SrGd2ThAs4 [No. 13] / r²SCAN+rVV10 (remark: the magnetic order is undecided) / magnetic moment: 0.00 μB per atom